## Tm₂ZnS₄ in Pnma
r2SCAN results
44 component of the elastic stiffness tensor in Voigt notation: 34.5 GPa
55 component of the elastic stiffness tensor in Voigt notation: 34.1 GPa
66 component of the elastic stiffness tensor in Voigt notation: 31.6 GPa